Computed values

Q: What does LDA give for Hf3W3C5 (space group Cm) ((001) plane strained biaxially by +1.5%)?
A: The theoretical bandgap is 0.0 eV.

Task: estimate the HSE06 result for a free-standing 2D crystal of germanium(II) selenide (GeSe) (biaxial in-plane strain ε = -0.5%).
Answer: theoretical bandgap 3.1 eV